Relaxed structures from a DFT study of interstitial H near the interface of Hf0.5Zr0.5O2/SiO2 on Si(001)

They can include metastable forms and reference structures, such as a clean host or a free molecule. Learned potentials proposed many of the starting structures, and made any amorphous part.

A periodic cell (H5Hf17O130Si122Zr16, net moment 1 μB), relaxed in r2SCAN:
290
Lattice="10.8885 0 0 0 10.8885 0 1.0861 -0.355 38.0228" pbc="T T T"
O 2.867 2.75 0.14
O 8.333 8.131 0.201
Si 4.044 3.879 0.279
Si 9.473 9.292 0.261
Si 1.605 1.751 0.41
Si 2.021 7.073 0.384
Si 4.124 9.408 0.417
Si 7.217 6.988 0.497
Si 7.524 1.819 0.568
Si 9.2 3.597 0.599
Si 0.258 8.173 1.541
Si 2.845 0.074 1.609
Si 5.689 2.807 1.648
Si 8.5 0.042 1.714
Si 3.046 5.483 1.722
Si 5.652 8.215 1.744
Si 8.329 5.404 1.795
Si 0.119 2.784 1.85
Si 4.29 1.399 2.972
Si 9.805 6.815 2.995
Si 1.55 9.552 2.997
Si 7.053 9.592 3.047
Si 1.58 4.176 3.07
Si 4.363 6.822 3.13
Si 9.803 1.314 3.192
Si 6.946 4.123 3.156
Si 5.648 0.048 4.382
Si 8.368 2.726 4.438
Si 2.949 2.757 4.376
Si 0.234 5.51 4.439
Si 2.932 8.209 4.385
Si 8.425 8.186 4.369
Si 0.278 -0.032 4.493
Si 5.667 5.486 4.535
Si 1.628 1.39 5.789
Si 7.002 1.382 5.781
Si 4.274 4.098 5.803
Si 9.754 4.11 5.774
Si 1.589 6.864 5.782
Si 7.08 6.855 5.806
Si 9.757 9.516 5.796
Si 4.306 9.562 5.763
Si 8.383 0.016 7.113
Si 0.235 2.747 7.131
Si 5.66 2.747 7.141
Si 2.932 5.49 7.135
Si 5.683 8.209 7.137
Si 2.973 0.035 7.162
Si 8.416 5.468 7.165
Si 0.228 8.177 7.165
Si 4.338 1.394 8.528
Si 9.74 1.378 8.477
Si 1.585 4.132 8.492
Si 7.023 4.099 8.501
Si 4.316 6.827 8.494
Si 9.768 6.824 8.541
Si 1.593 9.545 8.504
Si 7.049 9.566 8.504
Si 11.08 -0.002 9.834
Si 2.978 2.8 9.838
Si 5.714 0.036 9.877
Si 8.373 2.722 9.856
Si 5.671 5.463 9.864
Si 11.126 5.459 9.889
Si 2.973 8.195 9.864
Si 8.39 8.199 9.876
Si 1.591 1.395 11.08
Si 9.716 4.096 11.2
Si 1.612 6.833 11.229
Si 7.011 6.84 11.22
Si 4.375 9.546 11.213
Si 7.051 1.372 11.291
Si 4.338 4.121 11.275
Si 9.729 9.554 11.27
Si 2.989 0.099 12.418
Si 11.096 2.671 12.445
Si 2.994 5.527 12.621
Si 8.369 5.489 12.56
Si 5.701 8.187 12.649
Si 11.134 8.191 12.584
Si 8.353 -0.025 12.703
Si 5.696 2.741 12.657
Si 1.564 4.053 13.734
Si 1.691 9.616 13.764
Si 4.305 1.326 13.946
Si 9.817 1.333 13.932
Si 9.754 6.834 13.934
Si 7.039 4.151 13.999
Si 4.282 6.919 14.081
Si 7.024 9.495 14.165
Si 2.651 2.522 15.094
Si 8.754 3.007 15.142
Si 10.966 5.208 15.076
Si 0.579 0.187 15.189
Si 3.302 8.78 15.241
Si 5.887 5.756 15.338
Si 5.117 10.411 15.255
Si 8.259 7.858 15.465
O 1.588 1.396 15.623
O 9.866 4.108 15.671
O 7.082 6.774 15.792
H 0.858 5.84 16.163
O 8.141 2.248 16.453
O 3.082 3.296 16.457
O 11.233 10.263 16.6
H 5.393 -0.044 16.656
O 2.515 8.655 16.708
O 5.192 5.334 16.752
O 8.939 8.128 16.945
Si 1.317 9.368 17.568
Si 7.883 2.706 17.972
Si 2.579 3.372 17.995
O 6.441 3.436 18.028
O 10.031 5.929 17.977
O 1.062 3.995 18.064
Si 5.32 4.599 18.176
Si 9.801 7.522 18.189
O 11.245 8.251 18.241
O 9.221 3.488 18.47
Si 10.498 4.511 18.631
O 2.608 1.911 18.655
O 3.817 4.204 18.671
O 2.015 10.249 18.731
O 7.623 1.38 18.844
O 5.961 5.525 19.342
Si 2.044 0.736 19.602
O 9 7.755 19.609
O 11.375 1.138 19.919
O 6.622 10.079 20
Si 7.519 0.511 20.168
O 10.718 4.747 20.205
O 9.026 0.216 20.655
Si 6.404 5.138 20.859
O 2.883 0.602 20.964
Si 10.363 0.983 21.142
O 7.811 4.381 21.12
Si 9.223 7.98 21.209
Hf 6.018 8.74 21.333
O 6.893 1.423 21.442
H 7.039 2.387 21.362
O 5.299 4.102 21.495
O 6.421 6.617 21.538
O 10.433 8.91 21.536
O 3.326 5.722 21.764
O 10.043 2.402 21.915
Zr 9.788 4.463 21.872
O 4.166 8.215 21.927
O 9.319 6.563 22.048
O 7.897 8.575 22.037
O 2.852 3.13 22.247
O 1.573 7.629 22.194
Si 3.923 4.318 22.298
O 10.979 0.239 22.432
Si 3.046 7.153 22.438
O 5.57 10.214 22.598
Hf 3.144 1.073 22.908
O 11.331 4.781 23.194
Zr 0.702 9.183 23.152
O 2.583 9.932 23.291
Zr 7.622 6.645 23.404
O 5.032 1.923 23.497
Hf 6.625 0.801 23.66
O 1.522 1.797 23.799
O 8.373 1.942 23.928
O 6.476 5.015 23.866
O 3.894 4.52 23.965
O 8.875 4.869 23.978
Hf 10.415 1.517 24.051
O 3.37 7.179 24.102
O 5.9 7.619 24.076
Zr 4.435 9.203 24.156
Hf 1.863 3.775 24.283
O 11.494 7.804 24.721
Zr 10.457 5.987 24.835
O 8.769 7.472 24.846
O 10.595 10.6 24.829
O 3.704 0.348 25.005
O 6.205 10.15 24.98
Zr 7.498 3.607 25.071
Hf 5.057 5.943 25.055
O 10.938 3.092 25.333
O 1.42 5.473 25.54
O 6.581 1.671 25.56
Zr 4.465 2.277 25.633
O 5.61 4.063 26.019
O 2.622 3.04 26.066
Hf 2.161 7.33 26.09
O 3.706 8.792 26.067
O 6.72 6.304 26.355
O 3.791 6.071 26.591
O 8.565 9.776 26.613
O 9.796 6.001 26.699
Zr 6.719 -0.246 26.889
O 1.411 0.786 26.914
Hf 8.298 7.618 26.854
O 1.252 9.124 26.928
Hf 10.484 10.418 26.876
Zr 3.012 10.526 26.932
O 8.002 3.758 26.959
O 9.892 1.461 27.119
Hf 0.895 2.728 27.259
O 4.705 0.872 27.36
O 6.502 8.764 27.642
Zr 6.485 4.943 27.945
O 1.891 6.888 28.122
O 9.954 7.961 28.102
O 7.257 1.154 28.262
O 10.355 3.932 28.296
Hf 8.853 2.513 28.462
O 4.859 3.711 28.529
O 2.181 3.806 28.453
Zr 3.352 5.476 28.587
O 8.012 6.206 28.61
Hf 9.938 5.877 28.843
O 5.215 6.407 28.939
O 2.751 9.733 28.926
O 10.591 10.347 28.964
Zr 11.716 8.53 29.06
Zr 5.561 1.921 29.23
O 0.896 1.872 29.433
O 7.271 3.494 29.461
Hf 5.772 8.321 29.483
O 5.389 10.453 29.681
O 3.708 1.504 29.952
O 11.053 6.954 30.212
Hf 2.333 2.966 30.306
O 9.235 1.899 30.36
O 2.918 5.114 30.489
O 7.385 8.212 30.474
Hf 3.592 10.358 30.573
Zr 10.873 0.502 30.684
O 9.52 4.703 30.821
O 4.391 8.472 30.974
O 0.924 9.379 30.987
O 5.814 2.533 31.312
Zr 7.89 3.265 31.483
O 1.963 0.887 31.688
O 1.02 3.702 31.73
Si 10.551 4.529 32.043
Si 7.704 8.432 32.039
O 3.47 3.364 32.18
O 7.06 4.977 32.16
Hf 11.159 7.884 32.233
O 9.167 7.885 32.314
O 9.86 0.131 32.398
O 2.381 7.229 32.359
O 7.443 9.983 32.396
Si 4.822 2.61 32.604
Zr 2.496 5.191 32.573
O 7.769 1.732 32.733
O 11.205 5.834 32.723
O 3.21 9.854 32.773
O 6.494 7.627 32.867
Si 8.379 0.272 33.024
O 4.28 1.123 32.995
Hf 4.049 7.974 33.044
Si 2.761 0.493 33.074
O 4.724 5.972 33.064
O 9.744 3.614 33.154
Si 6.371 5.973 33.196
O 5.438 3.34 33.93
O 11.204 8.74 34.024
O 1.936 0.796 34.396
O 2.423 5.235 34.537
O 8.23 0.085 34.646
O 7.194 5.858 34.601
Si 9.978 3.458 34.81
O 3.406 7.657 34.911
O 11.504 2.898 35.147
O 8.786 2.53 35.347
O 9.262 7.491 35.336
O 3.481 2.575 35.415
O 9.643 4.933 35.374
Si 1.956 1.976 35.52
Si 5.108 2.832 35.46
Si 2.44 6.498 35.547
Si 10.755 8.17 35.455
O 6.19 1.605 35.626
Si 8.493 6.082 35.563
Si 7.8 1.27 35.656
O 11.822 7.019 35.849
O 5.438 3.848 36.697
O 10.803 9.265 36.687
O 1.872 1.292 36.99
O 2.881 5.924 37.005
O 7.875 6.017 37.066
O 8.157 0.808 37.154
H 5.861 9.622 37.229
H 10.775 3.666 37.295
O 4.127 7.917 37.969

A periodic cell (H5Hf17O130Si122Zr16, charge -1), relaxed in r2SCAN:
290
Lattice="10.8885 0 0 0 10.8885 0 1.0861 -0.355 38.0228" pbc="T T T"
O 2.862 2.74 0.146
O 8.327 8.121 0.203
Si 4.039 3.868 0.295
Si 9.47 9.278 0.271
Si 1.603 1.741 0.427
Si 2.017 7.059 0.389
Si 4.118 9.396 0.427
Si 7.214 6.976 0.509
Si 7.52 1.808 0.58
Si 9.195 3.586 0.613
Si 0.254 8.16 1.549
Si 2.841 0.062 1.62
Si 8.497 0.03 1.723
Si 5.685 2.796 1.659
Si 3.041 5.474 1.733
Si 8.324 5.393 1.807
Si 5.647 8.204 1.752
Si 0.115 2.774 1.862
Si 4.285 1.39 2.982
Si 9.8 6.805 3.005
Si 1.543 9.543 3.005
Si 1.574 4.168 3.081
Si 4.356 6.815 3.14
Si 7.048 9.583 3.056
Si 9.797 1.304 3.203
Si 6.939 4.115 3.167
Si 5.643 0.04 4.388
Si 2.943 2.749 4.382
Si 8.362 2.717 4.442
Si 0.228 5.502 4.447
Si 2.925 8.202 4.39
Si 8.419 8.177 4.375
Si 0.273 -0.041 4.499
Si 5.66 5.48 4.542
Si 1.622 1.383 5.795
Si 6.996 1.375 5.786
Si 4.266 4.091 5.809
Si 9.746 4.102 5.778
Si 7.074 6.849 5.811
Si 1.583 6.858 5.787
Si 9.751 9.508 5.801
Si 4.298 9.555 5.767
Si 8.377 0.01 7.111
Si 0.228 2.741 7.13
Si 5.653 2.741 7.139
Si 2.925 5.484 7.134
Si 5.676 8.204 7.136
Si 2.967 0.029 7.162
Si 8.409 5.461 7.164
Si 0.222 8.17 7.165
Si 4.33 1.392 8.525
Si 9.731 1.374 8.475
Si 1.575 4.128 8.491
Si 7.016 4.094 8.5
Si 4.308 6.822 8.491
Si 9.76 6.819 8.539
Si 1.587 9.539 8.502
Si 7.042 9.561 8.502
Si 11.072 -0.006 9.823
Si 8.366 2.72 9.849
Si 2.97 2.799 9.829
Si 5.709 0.036 9.865
Si 5.663 5.459 9.855
Si 11.113 5.454 9.883
Si 2.967 8.19 9.854
Si 8.383 8.192 9.869
Si 1.579 1.394 11.067
Si 9.702 4.095 11.198
Si 1.602 6.83 11.217
Si 7.005 6.832 11.213
Si 4.37 9.545 11.195
Si 7.043 1.372 11.283
Si 4.332 4.118 11.266
Si 9.721 9.551 11.259
Si 2.982 0.098 12.39
Si 11.087 2.669 12.431
Si 5.691 2.744 12.648
Si 2.984 5.525 12.603
Si 8.352 5.478 12.561
Si 5.697 8.192 12.624
Si 11.124 8.188 12.568
Si 8.346 -0.027 12.686
Si 1.558 4.049 13.72
Si 1.683 9.622 13.737
Si 4.294 1.324 13.921
Si 9.801 1.337 13.918
Si 9.745 6.83 13.919
Si 7.02 4.146 14.017
Si 4.269 6.934 14.046
Si 7.02 9.492 14.145
Si 2.646 2.516 15.077
Si 10.958 5.204 15.056
Si 0.568 0.192 15.156
Si 8.744 2.998 15.153
Si 3.299 8.795 15.21
Si 5.114 10.415 15.226
Si 5.857 5.783 15.321
Si 8.253 7.858 15.449
O 1.578 1.395 15.611
O 9.865 4.102 15.661
O 7.074 6.776 15.772
H 0.865 5.841 16.129
O 3.1 3.28 16.44
O 8.17 2.24 16.487
H 5.387 -0.039 16.627
O 11.206 10.253 16.555
O 5.114 5.433 16.734
O 2.519 8.682 16.681
O 8.93 8.127 16.931
Si 1.301 9.374 17.526
O 6.497 3.613 17.927
O 10.038 5.921 17.914
Si 7.88 2.78 17.977
Si 2.592 3.385 17.974
O 1.081 4.018 18.028
Si 5.313 4.696 18.151
Si 9.812 7.509 18.157
O 11.257 8.233 18.188
O 9.245 3.501 18.491
Si 10.522 4.531 18.607
O 2.574 1.933 18.654
O 3.839 4.204 18.654
O 1.955 10.28 18.693
O 7.482 1.538 18.918
O 5.92 5.629 19.324
Si 1.963 0.757 19.568
O 9.058 7.702 19.598
O 11.297 1.163 19.889
O 10.762 4.8 20.172
O 6.516 10.283 20.152
Si 7.405 0.723 20.281
O 8.914 0.415 20.733
Si 6.395 5.331 20.843
O 2.784 0.618 20.939
O 7.855 4.683 21.114
Si 10.323 1.067 21.153
Si 9.312 8.006 21.18
H 6.361 2.55 21.372
O 10.506 8.997 21.409
O 6.752 1.662 21.516
O 5.367 4.176 21.48
O 6.332 6.771 21.569
Hf 6.057 9.051 21.6
O 3.404 5.831 21.727
Zr 9.809 4.548 21.838
O 10.093 2.496 21.939
O 7.991 8.544 21.998
O 9.497 6.651 22.125
O 4.189 8.36 22.114
O 2.943 3.173 22.207
O 1.607 7.686 22.216
Si 3.964 4.407 22.27
O 10.93 0.287 22.427
Si 3.087 7.231 22.472
O 5.001 10.633 22.648
Hf 3.229 1.042 22.825
Zr 0.662 9.221 23.137
O 11.37 4.827 23.18
Zr 7.637 6.695 23.324
O 2.474 10.017 23.404
Hf 6.577 0.853 23.637
O 4.929 2.078 23.745
O 1.591 1.842 23.759
O 3.868 4.65 23.919
O 8.89 4.874 23.941
O 6.489 5.08 23.86
Hf 10.449 1.561 24.032
O 8.384 1.957 23.952
O 5.925 7.695 24.09
Hf 1.894 3.822 24.224
O 3.357 7.221 24.155
Zr 4.366 9.281 24.228
O 11.479 7.826 24.726
Zr 10.451 6.012 24.803
O 8.747 7.46 24.848
O 10.63 10.647 24.834
O 6.168 10.181 24.948
Zr 7.508 3.626 25.023
Hf 5.076 6.007 25.038
O 3.68 0.373 25.159
O 10.988 3.124 25.314
O 1.411 5.478 25.542
O 6.612 1.66 25.633
Zr 4.554 2.247 25.835
O 2.691 3.039 25.989
O 5.617 4.072 25.97
Hf 2.146 7.325 26.085
O 3.687 8.787 26.136
O 6.704 6.317 26.39
O 3.791 6.065 26.586
O 8.605 9.75 26.591
O 9.797 6.007 26.687
Zr 6.789 -0.242 26.844
Hf 8.305 7.597 26.846
O 8 3.746 26.942
Hf 10.505 10.445 26.862
O 1.433 0.809 26.963
O 1.243 9.13 26.958
Zr 3.004 10.504 27
O 9.914 1.486 27.1
Hf 0.915 2.75 27.21
O 4.739 0.841 27.447
O 6.509 8.787 27.653
Zr 6.491 4.916 27.923
O 1.885 6.875 28.131
O 9.942 7.933 28.139
O 7.297 1.117 28.285
O 10.38 3.93 28.284
O 4.894 3.612 28.445
O 2.225 3.768 28.42
Hf 8.866 2.515 28.454
Zr 3.346 5.473 28.561
O 8.016 6.166 28.617
Hf 9.943 5.869 28.841
O 5.21 6.376 28.946
O 2.749 9.707 28.986
O 10.584 10.348 28.962
Zr 11.696 8.523 29.076
Zr 5.605 1.866 29.274
O 0.893 1.875 29.462
O 7.278 3.472 29.471
Hf 5.772 8.304 29.478
O 5.412 10.45 29.756
O 3.721 1.49 29.974
O 11.061 6.932 30.228
Hf 2.345 2.95 30.299
O 9.235 1.893 30.362
O 2.929 5.08 30.473
O 7.376 8.181 30.482
Hf 3.611 10.35 30.614
Zr 10.869 0.498 30.687
O 9.529 4.683 30.827
O 4.404 8.45 30.989
O 11.77 9.367 31.004
O 5.818 2.534 31.334
Zr 7.901 3.256 31.486
O 1.969 0.862 31.706
O 1.031 3.692 31.733
Si 10.559 4.51 32.047
Si 7.7 8.416 32.044
O 3.468 3.348 32.193
O 7.074 4.97 32.171
Hf 11.152 7.864 32.242
O 9.162 7.864 32.323
O 9.864 0.137 32.414
O 2.383 7.215 32.358
O 7.452 9.97 32.393
Si 4.822 2.601 32.622
Zr 2.498 5.177 32.565
O 7.766 1.721 32.737
O 11.207 5.814 32.734
O 3.22 9.839 32.795
O 6.495 7.617 32.883
Si 8.38 0.264 33.03
O 4.282 1.112 33.011
Hf 4.054 7.953 33.047
Si 2.763 0.478 33.092
O 4.731 5.954 33.065
O 9.753 3.594 33.16
Si 6.377 5.96 33.204
O 5.436 3.333 33.947
O 11.201 8.726 34.032
O 1.939 0.78 34.415
O 2.429 5.219 34.532
O 7.192 5.844 34.614
O 8.218 0.072 34.651
Si 9.979 3.442 34.816
O 3.409 7.638 34.915
O 11.505 2.884 35.158
O 8.785 2.514 35.35
O 9.262 7.474 35.345
O 3.479 2.563 35.428
O 9.64 4.916 35.378
Si 1.956 1.962 35.535
Si 5.105 2.823 35.476
Si 2.442 6.478 35.548
Si 10.757 8.153 35.463
O 6.188 1.596 35.639
Si 8.492 6.066 35.574
Si 7.797 1.257 35.665
O 11.823 6.998 35.848
O 5.435 3.839 36.712
O 10.807 9.246 36.696
O 1.869 1.279 37.004
O 2.881 5.908 37.008
O 7.876 6.001 37.076
O 8.158 0.796 37.161
H 5.853 9.61 37.238
H 10.766 3.654 37.306
O 4.122 7.905 37.971

A periodic cell (H5Hf17O130Si122Zr16, charge +1), relaxed in r2SCAN:
290
Lattice="10.8885 0 0 0 10.8885 0 1.0861 -0.355 38.0228" pbc="T T T"
O 2.861 2.741 0.133
O 8.329 8.121 0.189
Si 4.035 3.871 0.301
Si 9.465 9.284 0.272
Si 1.602 1.742 0.425
Si 2.013 7.063 0.399
Si 4.115 9.394 0.413
Si 7.215 6.98 0.509
Si 7.52 1.812 0.576
Si 9.195 3.59 0.602
Si 0.252 8.168 1.549
Si 2.842 0.062 1.611
Si 8.494 0.035 1.721
Si 5.685 2.798 1.655
Si 3.04 5.477 1.736
Si 5.646 8.209 1.744
Si 8.329 5.397 1.8
Si 0.114 2.781 1.855
Si 4.285 1.391 2.975
Si 9.8 6.81 3.001
Si 1.546 9.548 3
Si 7.046 9.587 3.049
Si 1.572 4.171 3.078
Si 4.361 6.819 3.135
Si 9.799 1.31 3.196
Si 6.943 4.118 3.158
Si 5.644 0.044 4.384
Si 8.365 2.723 4.439
Si 2.945 2.752 4.377
Si 0.23 5.508 4.444
Si 2.929 8.206 4.386
Si 8.419 8.182 4.37
Si 0.275 -0.034 4.494
Si 5.666 5.482 4.536
Si 1.625 1.388 5.79
Si 6.998 1.381 5.779
Si 4.271 4.095 5.8
Si 9.749 4.109 5.774
Si 1.586 6.863 5.783
Si 7.077 6.852 5.806
Si 9.753 9.515 5.793
Si 4.301 9.56 5.763
Si 8.382 0.018 7.107
Si 0.233 2.747 7.128
Si 5.655 2.745 7.139
Si 2.932 5.49 7.129
Si 5.68 8.209 7.134
Si 2.97 0.034 7.161
Si 8.413 5.468 7.164
Si 0.225 8.178 7.163
Si 4.334 1.393 8.526
Si 9.737 1.38 8.471
Si 1.585 4.133 8.482
Si 7.019 4.1 8.496
Si 4.313 6.827 8.489
Si 9.766 6.827 8.537
Si 1.59 9.546 8.502
Si 7.047 9.568 8.493
Si 11.077 0.002 9.828
Si 8.37 2.725 9.848
Si 2.973 2.804 9.831
Si 5.715 0.034 9.869
Si 5.668 5.466 9.856
Si 11.13 5.463 9.877
Si 2.971 8.196 9.859
Si 8.389 8.207 9.867
Si 1.585 1.401 11.073
Si 9.718 4.104 11.181
Si 1.61 6.835 11.225
Si 7.008 6.85 11.205
Si 4.376 9.544 11.206
Si 7.049 1.371 11.279
Si 4.334 4.125 11.264
Si 9.727 9.561 11.264
Si 2.994 0.108 12.399
Si 11.085 2.677 12.435
Si 8.382 5.509 12.531
Si 5.695 2.744 12.636
Si 2.993 5.529 12.615
Si 5.699 8.184 12.647
Si 11.131 8.198 12.574
Si 8.35 -0.019 12.698
Si 1.554 4.058 13.721
Si 1.696 9.624 13.74
Si 4.306 1.334 13.932
Si 9.805 1.348 13.931
Si 7.055 4.165 13.945
Si 9.749 6.848 13.93
Si 4.284 6.908 14.085
Si 7.019 9.5 14.158
Si 2.644 2.524 15.07
Si 8.744 3.04 15.127
Si 10.963 5.22 15.062
Si 0.579 0.199 15.154
Si 3.308 8.785 15.215
Si 5.114 10.42 15.241
Si 5.913 5.734 15.31
Si 8.245 7.867 15.463
O 1.591 1.396 15.625
O 9.864 4.125 15.677
O 7.076 6.775 15.8
H 0.853 5.857 16.15
O 8.072 2.338 16.445
O 3.084 3.316 16.427
H 5.381 -0.042 16.648
O 11.205 10.252 16.552
O 5.284 5.201 16.721
O 2.517 8.666 16.687
O 8.909 8.144 16.96
Si 1.298 9.368 17.51
Si 7.909 2.706 17.993
Si 2.574 3.404 17.953
O 1.07 4.046 18.035
O 10.008 5.946 17.979
O 6.441 3.361 18.23
Si 5.341 4.561 18.182
Si 9.801 7.539 18.176
O 11.25 8.248 18.211
O 9.239 3.505 18.479
O 2.55 1.942 18.614
Si 10.507 4.535 18.608
O 3.822 4.2 18.661
O 1.954 10.272 18.684
O 7.798 1.326 18.82
O 5.951 5.566 19.312
Si 1.96 0.762 19.52
O 9.066 7.782 19.639
O 11.294 1.169 19.884
O 6.693 10.09 19.938
Si 7.553 0.541 20.172
O 10.746 4.758 20.19
Si 6.391 5.176 20.825
O 8.985 0.276 20.875
O 2.819 0.618 20.878
O 7.842 4.545 21.128
Si 10.38 1.033 21.186
H 6.2 2.177 21.164
Si 9.275 8.006 21.233
Hf 6.07 8.738 21.232
O 6.839 1.476 21.374
O 5.291 4.1 21.442
O 6.344 6.636 21.54
O 10.408 9.014 21.628
O 3.348 5.802 21.663
Zr 9.791 4.507 21.835
O 4.212 8.292 21.945
O 10.07 2.443 21.992
O 7.9 8.525 22.01
O 9.413 6.609 22.097
O 1.631 7.772 22.136
O 2.773 3.225 22.174
Si 3.89 4.375 22.213
O 11.17 0.35 22.426
Si 3.075 7.212 22.384
O 5.749 10.13 22.585
Hf 3.012 1.139 22.771
O 4.859 1.77 23.213
O 11.329 4.862 23.193
Zr 0.755 9.265 23.165
Zr 7.622 6.633 23.35
O 2.687 10.047 23.394
Hf 6.521 0.872 23.607
O 6.456 5.028 23.838
O 1.554 1.931 23.872
O 3.864 4.6 23.87
O 8.333 1.939 23.992
O 8.864 4.872 23.962
Hf 10.426 1.613 24.068
O 3.37 7.2 24.053
O 5.923 7.613 24.123
Zr 4.524 9.174 24.08
Hf 1.87 3.902 24.265
O 11.486 7.856 24.68
O 10.625 -0.213 24.814
Zr 10.42 6.031 24.811
O 8.733 7.449 24.84
Zr 7.467 3.636 25.044
Hf 5.035 5.959 25.037
O 6.141 10.235 24.984
O 3.656 0.674 25.331
O 10.933 3.177 25.345
O 6.371 1.8 25.478
O 1.397 5.542 25.534
O 2.658 3.158 26.034
O 5.571 4.138 25.984
Hf 2.147 7.384 26.047
O 3.682 8.842 25.975
Zr 4.503 2.352 26.273
O 6.71 6.279 26.379
O 3.763 6.124 26.58
O 8.585 9.724 26.594
O 9.784 6.012 26.695
Hf 8.296 7.564 26.861
O 1.223 9.146 26.919
Zr 2.992 10.508 26.935
Hf 10.478 10.47 26.864
Zr 6.741 10.568 26.892
O 1.412 0.832 26.99
O 7.96 3.712 26.953
O 9.89 1.503 27.082
Hf 0.893 2.765 27.24
O 4.8 0.672 27.56
O 6.471 8.748 27.684
Zr 6.465 4.874 27.934
O 1.844 6.917 28.098
O 7.328 1.072 28.246
O 4.962 3.285 28.238
O 9.903 7.923 28.172
O 10.362 3.94 28.295
O 2.252 3.77 28.441
Hf 8.856 2.51 28.478
Zr 3.236 5.541 28.574
O 7.981 6.136 28.613
Hf 9.917 5.87 28.885
O 5.172 6.287 28.941
O 2.756 9.685 28.948
O 10.567 10.36 28.952
Zr 11.669 8.544 29.077
Zr 5.663 1.695 29.392
O 0.884 1.894 29.466
O 7.256 3.442 29.489
Hf 5.735 8.235 29.521
O 5.436 10.417 29.862
O 3.719 1.455 29.984
O 11.083 6.931 30.22
Hf 2.354 2.935 30.328
O 9.227 1.887 30.367
O 2.954 5.073 30.474
O 7.343 8.121 30.501
Hf 3.557 10.316 30.613
Zr 10.863 0.507 30.701
O 9.521 4.7 30.823
O 4.346 8.399 30.967
O 0.898 9.378 30.992
O 5.804 2.532 31.361
Zr 7.894 3.27 31.52
O 1.962 0.867 31.706
O 1.025 3.706 31.724
Si 10.552 4.52 32.049
Si 7.695 8.398 32.057
O 3.456 3.342 32.206
O 7.052 4.98 32.166
O 9.165 7.853 32.302
Hf 11.158 7.871 32.261
O 9.864 0.133 32.412
O 2.374 7.213 32.376
O 7.463 9.96 32.37
Zr 2.494 5.177 32.594
O 7.762 1.707 32.719
Si 4.808 2.599 32.654
O 11.199 5.822 32.736
O 3.207 9.836 32.776
O 6.483 7.619 32.904
Si 8.375 0.253 33.032
O 4.274 1.106 33.028
Si 2.757 0.477 33.1
O 9.735 3.598 33.144
O 4.715 5.955 33.073
Hf 4.042 7.951 33.083
Si 6.362 5.958 33.222
O 5.431 3.341 33.96
O 11.187 8.734 34.032
O 1.926 0.771 34.416
O 2.416 5.219 34.543
O 8.199 0.064 34.645
O 7.184 5.832 34.618
Si 9.969 3.438 34.814
O 3.391 7.634 34.924
O 11.496 2.879 35.135
O 8.77 2.506 35.322
O 9.248 7.474 35.328
O 3.468 2.564 35.415
O 9.634 4.915 35.364
Si 1.946 1.959 35.537
Si 5.096 2.823 35.493
Si 10.737 8.159 35.469
O 6.176 1.592 35.635
Si 8.487 6.064 35.579
Si 2.421 6.476 35.57
Si 7.785 1.252 35.666
O 11.802 6.998 35.837
O 5.43 3.845 36.714
O 10.798 9.254 36.691
O 1.861 1.281 37.002
O 2.86 5.905 37.019
O 7.876 5.999 37.077
O 8.16 0.798 37.155
H 5.847 9.605 37.22
H 10.761 3.652 37.29
O 4.119 7.901 37.96
